Simulation summary

DD-RSH-CAM run on α-gallium nitride, Ru_i center (remark: a lower state may be missing; a charge may not be stable; this method missed its lab check on levels) finished: PL FWHM (300 K, hole capture, initial charge +1) = 0.64 eV
r2SCAN run on 4H-silicon carbide, (Al_Si–F_i) defect complex, 4H polytype, charge 0, Cs symmetry, atom: the defect's F, with 1 C and 1 Al as neighbours finished: C–F–Al bond angle = 152 degrees
rev-vdW-DF2 run on stack of two identically oriented WS2 monolayers gliding from the AbA BcB to the AbA CaC arrangement, 0.5 GPa out-of-plane compression, bottom-to-top site notation, anions capitalized (remark: not checked against measurements; sensitive to the choice of valence shells) finished: barrier height along the sliding path = 18.36 meV per unit cell, sliding energy barrier per unit area = 2.109 meV/Å², peak shear stress between the layers = 583 MPa
transition-state theory on HSE06-D3(BJ)//r2SCAN+rVV10 run on 2×1-reconstructed Si0.5Ge0.5(100) surface, one H per dimer atom, etch step (*Ge)2SiF2 + HF(g) → (*Ge)SiF3 + *GeH (HF breaking the Si-Ge back bond; once the site has reacted with 1 HF), 1.22 nm² cell, Si site starting with 1.60 and 1.60 Å bonds to F and 2.37 and 2.37 Å bonds to Ge (remark: r2SCAN+rVV10 missed its lab check on barriers; a lower path may exist; one random arrangement of the alloy) finished: log10 of the pseudo-first-order rate constant in s⁻¹ per free site, from the gas at 1 Torr and 25 °C = -18.1, log10 of the pseudo-first-order rate constant in s⁻¹ per free site, from the gas at 1 Torr and 250 °C = -9.1, log10 of the pseudo-first-order rate constant in s⁻¹ per free site, from the gas at 1 Torr and 600 °C = -4.2, log10(k/s⁻¹) from the adsorbed state at 25 °C = -12.2, log10(k/s⁻¹) from the adsorbed state at 250 °C = -1.8
RPBE ΔSCF on r2SCAN+rVV10 geometries run on bare Pnma-NiSi(010) (shortest cell edge along b), surface Ni atom (bonded to 4 Si, and to S of the adsorbate; 0.2 Å above the adsorbate-free surface's top heavy atom) beside intact adsorbed MeSH, adsorption density 0.89 nm⁻² (remark: its lab check passed, but had no case like this; the thin slab distorts; the surface is metastable, as it has a lower form; its calibration, in a metal, may not carry over; at best metastable, as a reacted form is lower) finished: E_B(Ni 2p3/2) (E_F = 0, calibrated to one experimental line) = 853.04 eV
LAK on r2SCAN geometries run on amorphous In-Ga-Zn oxide (In:Ga:Zn = 1:4:1), O atom (neighbours Ga at 1.86 Å (which has 4 O), In at 2.12 Å (3 O), In at 2.17 Å (6 O); 3.28 Å from the defect) at an O vacancy (charge +1; the missing O was bonded to 1 In and 2 Ga; nearest metals In at 1.6 Å, Ga at 2.6 Å, Ga at 3.1 Å, Zn at 3.3 Å and Ga at 3.4 Å) (remark: a learned potential made the glass; this form is never the stable one in HSE06) finished: s-projected atomic spin population (PAW sphere) = 0.006 electrons, p-electron spin moment of the atom within its PAW sphere = 0.049 electrons
B2GP-PLYP-D3(BJ)//ωB97X-D3(BJ) run on vapor-phase elimination of atomic F from ZrF4(OH2) to give ZrF3(OH2) (remark: not checked against measurements) finished: ΔE_diss(0 K) = 6.73 eV
rev-vdW-DF2 run on SiI adsorbed on tetragonal MoSi2(110) with mixed Mo/Si termination finished: minimum Si(ads)-Si(surf) bond distance = 2.31 Å, nearest-neighbour Si_ads–Mo_surf distance = 2.91 Å, nearest-neighbour I_ads–Mo_surf distance = 2.86 Å, r(Si–I) within the adsorbate = 2.76 Å
ωB97M-V/SMD//B3LYP-D4 run on first intermediate in the aqueous cleavage of the Si-O bond of Si-OH at a corner of the cage Si4O6, whose other corners bear H (a cluster model of SiO2) by F⁻, 3 further explicit waters, etchant at 1 mol/L, associative path; at this point: adduct finished: bond order (Wiberg) of the Si–O linkage to the departing fragment = 0.72, q_IAO(central Si) = 1.90 e, partial charge on the leaving oxygen from intrinsic atomic orbital analysis = -0.86 e, Si-F WBO (newly formed bond) = 0.51
r2SCAN+rVV10 run on densified amorphous SiO2, one CH4 molecule, at one cell's bottleneck, in a ring of 8 Si and 8 O atoms, centred 1.65 Å from the nearest atom of the undisturbed glass, closest contact H to O 1.94 Å, at the transition state (remark: the glass is a bond-switching model) finished: q_Bader(molecule) = 0.00 e, length of the molecule's longest bond = 1.087 Å, greatest distance moved by any atom of the glass = 1.08 Å, glass deformation energy E_def = 1.25 eV, locked-in strain energy following removal of the guest species = 0.08 eV
LAK on r2SCAN geometries run on non-crystalline In–Ga–Zn oxide with [In]:[Ga]:[Zn] = 2:1:1, Zn atom (bonded to 4 O; 3.83 Å from the defect) at interstitial H (charge -1; as H on metal; nearest metals Zn at 1.6 Å, In at 2.0 Å, In at 2.4 Å, Zn at 2.8 Å and Ga at 3.7 Å) (remark: such values missed their lab check; a learned potential made the glass; usually not the lowest form at this charge; includes a lasting rearrangement of the glass) finished: zinc-67 quadrupolar coupling C_Q = -23.8 MHz
r2SCAN run on amorphous In-Ga-O with In:Ga = 1:2, Ga atom (bonded to 5 O; 3.62 Å from the defect) at interstitial H (charge +1; as a hydroxyl; nearest metals Ga at 2.5 Å, Ga at 2.5 Å, Ga at 2.7 Å, Ga at 3.3 Å and Ga at 3.5 Å) (remark: not checked against measurements; a learned potential made the glass; without the cell's charged background, about 0.2 eV higher per unit of positive charge; with the core hole its sign may differ) finished: initial-state contribution to the Ga 1s binding energy shift from the average over Ga atoms in the defect-free film = 0.05 eV, change in the atom's initial-state Ga 1s binding energy on introducing the defect = 0.04 eV
LDA run on lutetium-doped wurtzite AlN (33.3% of cation sites), (0001) film, ε_xx = ε_yy = +2%, single SQS cell (Al32Lu16N48), single ferroelectric domain (remark: the same calculation in r2SCAN+rVV10 missed its lab check) finished: effective piezoelectric coefficient d33,f of a clamped film along the film normal = 16.07 pm/V
r2SCAN ΔSCF on r2SCAN+rVV10 geometries run on clean (110) surface of NiAl, F atom (bonded to Si; one of 2 alike) of intact adsorbed SiF4, adsorption density 1.08 nm⁻² (remark: its lab check passed, but had no case like this; partly dissociated, with a bond stretched by over 18%) finished: E_B(F 1s) (E_F = 0, calibrated to one experimental line) = 685.74 eV
PBE0-D3(BJ)//ωB97X-D3(BJ) run on the gas-phase dissociative electron attachment e⁻ + HfCpMe → HfCp + CH3⁻ (remark: not checked against measurements) finished: minimum energy thermochemically required for the reaction at 0 K = 3.14 eV
HSE06 on r2SCAN geometries run on amorphous In-Zn-O with In:Zn = 1:2, O atom (bonded to 1 In and 3 Zn; to 2 In and 3 Zn without the defect; 2.69 Å from the defect) at interstitial H (charge -1; as H on metal; nearest metals Zn at 1.5 Å, In at 2.2 Å, Zn at 2.5 Å, In at 2.6 Å and Zn at 2.8 Å) (remark: such values missed their lab check; a learned potential made the glass; usually not the lowest form at this charge; includes a lasting rearrangement of the glass) finished: C_Q (e²qQ/h) of ¹⁷O = 3.74 MHz
RPBE//rev-vdW-DF2 run on CCN adsorbed on Al-terminated Al3Ti(110) (remark: the same calculation in rev-vdW-DF2 missed its lab check) finished: ΔE_form with CH4, NH3 and H2 gases as the energy reference = 3.86 eV
B3LYP-D4/C-PCM run on second intermediate in the aqueous cleavage of the Si-Si bond of SiH2(OH)-Si(SiH3)2GeH3 (a cluster model of SiGe) by F⁻, 3 further explicit waters, etchant at 1 mol/L, associative path; at this point: with the bond broken and a new group on the center finished: Si(central)–Si(leaving) bond length = 4.463 Å, Si–F distance to the incoming group = 1.631 Å, bond angle between the newly attached and departing groups = 138 degrees
optB88-vdW//r2SCAN+rVV10 run on hydroxylated m-ZrO2(-111) slab carrying 4.5 bridging OH per nm², full inhibitor layer of ethanol (bound by EtOH + OH* → C2H5O* + H2O), 1.33 nm² supercell, coverage of 4.5 molecules/nm² (remark: r2SCAN+rVV10 missed its lab check on layers' densities and losses) finished: mean reaction energy per molecule = -0.25 eV, reaction energy of putting back the most weakly held molecule = -0.21 eV
r2SCAN run on cubic silver (Ag) (space group Fm-3m, #225), Pd on Ag's site at the top of the slip by 1/6[11-2] on (111) finished: palladium Bader net charge at the nearest site to the fault plane = -0.24 e, d_NN(Pd), site closest to fault plane = 2.815 Å, Bader charge of Pd far from the fault = -0.24 e, nearest-neighbor distance of Pd far from the fault = 2.881 Å, ΔV_rel at a site remote from the fault plane = -3.0 Å3
HSE06 run on interstitial H near the interface of pseudomorphic Si0.5Ge0.5 on Si(001), 7.4 Å from interface 1 on the Si0.5Ge0.5 side, q = +1: bonded to 1 Ge and 1 Si, q = -1: bonded to 1 Si (remark: one site in one model; one charge is only metastable; this method missed its lab check) finished: trap energy E_T − E_v in Si0.5Ge0.5 band-edge reference, vertical transition 0 → -1 = 0.05 eV, ionic relaxation energy in charge state -1 after a vertical transition from charge state 0 = 0.12 eV, offset ΔQ of the potential energy minima in the configuration coordinate diagram, 0/-1 = 1.8 amu^½ Å
r2SCAN on r2SCAN+rVV10 geometries run on hydroxylated MgO(111), with 13.1 bridging OH per nm², surface O atom (bonded to 3 Mg, and to Ti of the adsorbate; 0.4 Å above the adsorbate-free surface's top heavy atom) beside intact adsorbed TiCl4, coverage 1.09 per nm² (remark: a bond of the surface opens) finished: ground-state q_Bader(O) = -1.24 e, QTAIM charge of O in the presence of the core hole, including the hole's charge = -0.78 e
ωB97M-V without VV10//ωB97X-D3(BJ) run on gaseous RuO3F, name: fluorotrioxoruthenium (remark: not checked against measurements) finished: isotropic static electronic polarizability = 7.03 Å3
PBEsol run on cluster of 6 Pt atoms on Ru(0001) precovered with 0.25 ML of O at hcp sites in a (2×2) pattern, putative global minimum, unreacted with the surface (remark: the same calculation in r2SCAN+rVV10 missed its lab check; a larger cell may hold a lower, longer shape; rests on an intact structure that is metastable against reacting with the surface) finished: energy gain per atom on clustering of isolated adatoms (positive if clustering is favorable) = 0.49 eV, E_(N−1) + E_1 − E_N (adsorbed clusters and isolated adatom) = 0.70 eV, excess energy per atom relative to the bulk metal = 0.79 eV, energy to split into supported clusters of 4 and 2 atoms = 1.03 eV, energy to split into supported clusters of 3 and 3 atoms = 0.73 eV